Calculated properties

With r2SCAN+rVV10, we obtain for amorphous Ta69Zr31 oxide (remark: a learned potential made the glass) a mean Born charge of O of -2.51 e, a mean Born charge of Ta of 6.08 e and a mean Born charge of Zr of 5.39 e. Calculations on a-B₅₄N₄₆ (ρ = 2.151 g/cm³) with r2SCAN+rVV10 (remark: a learned potential made the glass) yield a mean Born charge of B of 1.80 e and a mean Born charge of N of -2.12 e. Calculations on amorphous Sb30Si15Se55 with r2SCAN+rVV10 (remark: a learned potential made the glass) yield a mean Born charge of Sb of 1.74 e, a mean Born charge of Se of -1.63 e and a mean Born charge of Si of 2.49 e. Calculations on amorphous In39Sn39Zn22 oxide with r2SCAN+rVV10 (remark: a learned potential made the glass) yield a mean Born charge of In of 3.31 e, a mean Born charge of O of -2.11 e, a mean Born charge of Sn of 4.01 e and a mean Born charge of Zn of 2.19 e. Calculations on amorphous Ga31In29Sn21Zn19 oxide with r2SCAN+rVV10 (remark: a learned potential made the glass) yield a mean Born charge of Ga of 2.98 e, a mean Born charge of In of 3.26 e, a mean Born charge of O of -2.07 e, a mean Born charge of Sn of 4.01 e and a mean Born charge of Zn of 2.18 e. With r2SCAN+rVV10, we obtain for amorphous Hf50La39Al11 oxynitride with 13% N (remark: a learned potential made the glass) a mean Born charge of Al of 2.81 e, a mean Born charge of Hf of 4.68 e, a mean Born charge of La of 4.19 e, a mean Born charge of N of -3.07 e and a mean Born charge of O of -2.53 e. Calculations on a-In₁₄Sn₈Se₇₈ with r2SCAN+rVV10 (remark: a learned potential made the glass) yield a mean Born charge of In of 2.99 e, a mean Born charge of Se of -0.86 e and a mean Born charge of Sn of 3.16 e. With r2SCAN+rVV10, we obtain for amorphous 54.3ZrO₂–30.9HfO₂–6.4Lu₂O₃–8.5TiO₂ (mol%) (remark: a learned potential made the glass) a mean Born charge of Hf of 5.01 e, a mean Born charge of Lu of 3.81 e, a mean Born charge of O of -2.54 e, a mean Born charge of Ti of 4.83 e and a mean Born charge of Zr of 5.18 e. Calculations on amorphous 70.8Ta₂O₅–23HfO₂–6.2Sc₂O₃ (mol%) with r2SCAN+rVV10 (remark: a learned potential made the glass) yield a mean Born charge of Hf of 5.33 e, a mean Born charge of O of -2.46 e, a mean Born charge of Sc of 3.96 e and a mean Born charge of Ta of 6.06 e. With r2SCAN+rVV10, we obtain for amorphous 43.9Ta₂O₅–56.1SrO (mol%) (remark: a learned potential made the glass) a mean Born charge of O of -2.20 e, a mean Born charge of Sr of 2.65 e and a mean Born charge of Ta of 5.21 e. With r2SCAN+rVV10, we obtain for amorphous 41.8Ta₂O₅–32.6BaO–25.5SiO₂ (mol%) (remark: a learned potential made the glass) a mean Born charge of Ba of 2.84 e, a mean Born charge of O of -2.22 e, a mean Born charge of Si of 3.63 e and a mean Born charge of Ta of 5.55 e. With r2SCAN+rVV10, we obtain for amorphous Zn40Sn23Al21In16 oxide (remark: a learned potential made the glass) a mean Born charge of Al of 2.81 e, a mean Born charge of In of 3.22 e, a mean Born charge of O of -2.03 e, a mean Born charge of Sn of 3.96 e and a mean Born charge of Zn of 2.15 e.